| compound | space group | case | method | remark | result |
|---|---|---|---|---|---|
| Co2 Ga3 Mn1 | P4/mmm, #123 | (110) surface plane, film thickness 5.9 Å | r²SCAN | doubtful | mean density of states in a window of roughly ±0.2 eV centred on E_F 0.489 states/eV per atom; spin polarization P close to the Fermi level -19.20 %; highest spin magnetic moment among all atomic sites 4.107 μ_B |
| Mg1 Sb1 Zr1 | I4/mmm, #139 | - | HSE | - | mean density of states in a window of roughly ±0.2 eV centred on E_F 0.443 states/eV per atom |
| Cu3 Ni4 Zn1 | I4/mmm, #139 | - | PET-OMat-S (machine-learned potential) | - | cell volume per atom 11.4 Å³ per atom |
| Ge1 In2 Ni1 O6 | R3, #146 | - | r²SCAN | - | calculated maximum gap around the Fermi energy 1.747 eV; calculated E_gap (HOMO-LUMO) 1.747 eV |
| Y2Sc5N7 | C2/m | (001) surface, 14.3 Å film | r²SCAN+SOC | doubtful: it includes the strain energy of another functional's geometry | E_surf 1.89 J/m^2 |
| Ge1 Ti5 | Cmmm, #65 | - | OFR2 | - | mean density of states in a window of roughly ±0.2 eV centred on E_F 1.026 states/eV per atom |
| Ag1 In1 Mg2 Se4 | Cm, #8 | - | DSH | - | calculated maximum gap around the Fermi energy 1.741 eV; calculated E_gap (HOMO-LUMO) 1.741 eV |
| ordered Zr0.5Ti0.5Se1.5Te0.5 | Pm, #6 | antimony on the tellurium site (next to 2 Ti and 1 Zr), 1 out of 4 | rVV10 | - | energy of substitution 1.08 eV |
| Ag3 Al1 Ga2 Se6 | I-4, #82 | - | PET-OMat-S (machine-learned potential) | - | bulk modulus K 51 GPa |
| silver nickel oxide | C2/c, #15 | (001) surface plane, film thickness 5.0 Å | HSE | - | calculated band-gap energy 1.25 eV |
| FeBi2HfO6 | P21/c | - | HSE | - | magnetization M 0.40 μB per atom |
| B3 Ru2 | P6_3/mmc, #194 | hafnium on the ruthenium site, 1 out of 16 | HSE | - | mean density of states in a window of roughly ±0.4 eV centred on E_F 0.160 states/eV per atom |
| Ba2 In3 Sn1 Zn4 | C222, #21 | copper on the zinc site (site 2 of 3), 1 out of 12 | r²SCAN | - | mean density of states in a window of roughly ±0.4 eV centred on E_F 0.418 states/eV per atom |
| Sn2GeSi2 | C2/m | As substituting for Ge, 1 in 6 | HSE | - | mean density of states in a window of roughly ±0.4 eV centred on E_F 0.255 states/eV per atom |
| vanadium oxymonochloride | Pmmn, #59 | - | rev-vdW-DF2 | - | magnetization M 0.67 μB per atom |
| As2 S2 Se1 | P2_1/c, #14 | isolated sheet, 2L | HISS | - | ionization potential (IP) 6.52 eV |
| Sc1 Se2 | P-1, #2 | isolated sheet, 2L | rVV10 | - | hole effective mass (harmonic mean over directions) 1.071 m0 |
| As2 N1 Ru2 Sr2 | C2/m, #12 | antimony on the arsenic site, 1 out of 8 | r²SCAN+SOC | - | mean density of states in a window of roughly ±0.4 eV centred on E_F 0.479 states/eV per atom |
| Bi1 La3 O3 | C2/m, #12 | sulfur on the oxygen site (site 3 of 3), x_S = 8.33% | GW (G0W0 from r²SCAN) | - | calculated maximum gap around the Fermi energy 1.375 eV; calculated E_gap (HOMO-LUMO) 1.375 eV |
| Bi1 Sb1 Se1 Te2 | R-3m, #166 | - | MACE-MPA-0+D3(BJ) (machine-learned potential) | - | lowest optical phonon frequency at Γ (imaginary shown as negative) 22.48 cm⁻¹ |
| C1 Ge2 | I-4m2, #119 | - | HSE | doubtful: it includes the strain energy of another functional's geometry | E_f 0.56 eV atom⁻¹ |
| PdNi2Ge2 | Pm | - | r²SCAN+rVV10 | - | mean density of states in a window of roughly ±0.2 eV centred on E_F 0.427 states/eV per atom |
| Au2Ga5 | C2/c | (001) surface, 9.8 Å film | PBEsol+D3(BJ) | - | mean density of states in a window of roughly ±0.2 eV centred on E_F 0.320 states/eV per atom |
| AgCu4Bi | F-43m | Pt substituting for Ag, 1 in 4 | MS-B86bl | doubtful | energy of substitution -0.13 eV |
| F1 K1 Se2 Zr1 | P2_1/m, #11 | (010) surface plane, film thickness 5.7 Å | r²SCAN+SOC | - | ionization potential (IP) 4.94 eV |
| Al1 Fe1 Mn1 Mo1 | F-43m, #216 | (110) surface plane, film thickness 4.1 Å | rMS-RPBEl | doubtful: it includes the strain energy of another functional's geometry | E_surf 2.42 J/m^2 |
| Hf1 S1 Se3 Ta1 | Pm, #6 | isolated sheet, number of layers: 1 | TM | doubtful: it includes the strain energy of another functional's geometry | E_f -1.11 eV atom⁻¹ |
| O3 Ta2 | R-3, #148 | - | HSE | - | E_f -2.51 eV atom⁻¹ |
| I6 Mg2 Mn1 | - | neutral manganese vacancy in a sheet, cell size N_atoms = 36 | optPBE-vdW | - | work function φ 6.20 eV |
| Ag1 Mg1 Rb1 Te2 | - | (100) slab, approx. thickness 9 Å, S instead of the outermost Te | GGA-PBEsol | - | average nearest-neighbor distance ⟨d_NN⟩ 2.852 angstrom; distance between the outermost atomic planes 9.204 angstrom; first-neighbor distance from a substitutional site to the film's host atoms 2.450 angstrom |
| In1 La2 Pd4 Si3 | P-4m2, #115 | gold on the palladium site (site 3 of 3), 1 out of 16 | OFR2 | - | mean density of states in a window of roughly ±0.4 eV centred on E_F 0.557 states/eV per atom |
| Al2 Cu1 Fe1 Rh2 Ti2 | P-4m2, #115 | neutral antisite iron on the copper sublattice, 32-atom host supercell, chemical potentials taken from the elemental phases | MACE-MPA-0 (machine-learned potential) | - | defect formation enthalpy ΔH_f -0.22 eV |